DFT results

* CrSO4·3H2O (Cc): r²SCAN+U formation energy -1.4 eV/atom
* CaW3O9 (P21/m): r²SCAN+U formation energy -2.4 eV/atom
* Sr6Ga7O16 (I-43d): r2SCAN formation energy -2.5 eV/atom
* NdPdSb (P63/mmc): r2SCAN formation energy -1.2 eV/atom
* GaOF (Pmn21): HSE06 formation energy -2.3 eV/atom
* Lu3C2Sb (P63/mmc): r2SCAN formation energy -0.7 eV/atom
* ZrGeTe4 (Cmc21): r²SCAN+rVV10 formation energy -0.6 eV/atom
* Zr3Zn3N (Fd-3m): r2SCAN formation energy -0.8 eV/atom